First-principles data

With MACE-MPA-0 (machine-learned potential), we obtain for ZrTi<sub>2</sub>N<sub>3</sub> [I4/mmm, No. 139] (-1.5% [100] uniaxial strain) an energy relative to the unstrained structure of 2.475 meV atom⁻¹ and a uniaxial stress (+ tensile, − compressive) of -4.988 GPa. With GGA-PBEsol, we obtain for ordered In<sub>0.5</sub>Ga<sub>0.5</sub>N [P3m1, No. 156] ((11-20) in-plane biaxial strain of +3%, no out-of-plane cell relaxation) an energy relative to the unstrained structure of 25.50 meV atom⁻¹ and an average in-plane stress (σ<sub>xx</sub> + σ<sub>yy</sub>)/2 (tensile > 0) of 9.741 GPa. Calculations on D022 titanium trialuminide ((001) in-plane biaxial strain of +3%, no out-of-plane cell relaxation) with MACE-MPA-0 (machine-learned potential) yield an energy relative to the unstrained structure of 24.43 meV atom⁻¹ and an average in-plane stress (σ<sub>xx</sub> + σ<sub>yy</sub>)/2 (tensile > 0) of 7.656 GPa. With r²SCAN, we obtain for GeSi<sub>5</sub> [Cm, No. 8] ((001) in-plane biaxial strain of +2.4%, no out-of-plane cell relaxation) (remark: doubtful) an energy relative to the unstrained structure of 16.38 meV atom⁻¹. Calculations on ordered In<sub>0.5</sub>Ga<sub>0.5</sub>P [P3m1, No. 156] (under biaxial strain of -1.6% in the (0001) plane) with MACE-MPA-0 (machine-learned potential) yield an energy relative to the unstrained structure of 5.547 meV atom⁻¹ and an average in-plane stress (σ<sub>xx</sub> + σ<sub>yy</sub>)/2 (tensile > 0) of -2.383 GPa. Calculations on 2H-tungsten diselenide (under biaxial strain of +1% in the (0001) plane) with optB88-vdW yield an energy relative to the unstrained structure of 2.790 meV atom⁻¹ and an average in-plane stress (σ<sub>xx</sub> + σ<sub>yy</sub>)/2 (tensile > 0) of 2.066 GPa. Calculations on Ni<sub>4</sub>Al<sub>2</sub>BiSb [Pm, No. 6] (uniaxial ε_[001] = +1%, ε<sub>⊥</sub> = 0) with PET-OMat-S (machine-learned potential) yield an energy relative to the unstrained structure of 0.688 meV atom⁻¹ and a uniaxial stress (+ tensile, − compressive) of 1.431 GPa. Calculations on TiV<sub>2</sub>WN<sub>4</sub> [Pmm2, No. 25] ((001) in-plane biaxial strain of +1.6%, no out-of-plane cell relaxation) with PET-OMat-S (machine-learned potential) yield an energy relative to the unstrained structure of 12.16 meV atom⁻¹ and an average in-plane stress (σ<sub>xx</sub> + σ<sub>yy</sub>)/2 (tensile > 0) of 12.58 GPa.